Simulation summary

Zr$_4$AsP$_3$Te$_2$Se$_2$ (P1) | r²SCAN | average nearest-neighbor distance around P (CN = 6) 2.717 angstrom
Ba3Sr3AsP2Br3 (Cm) | r²SCAN | average nearest-neighbor distance around P (CN = 6) 3.101 angstrom | average nearest-neighbor distance around As (CN = 6) 3.148 angstrom